amorphous SiO2 surface with 4.1 OH groups per nm², band of the symmetric C-H stretch of CH2 bonded to two C (2 modes per cell) at the reacting site after the step O-H* + SiMe3(NC4H8) → O-SiMe2(NC4H8)* + CH4, cell area 1.5 nm² by r2SCAN+rVV10 (remark: one small patch, and a learned potential made the glass; the product may have lower forms) → mean length of the stretching bonds 1.095 Å, Cartesian force constant between the bond's two atoms (along the bond) 29.4 eV/Å²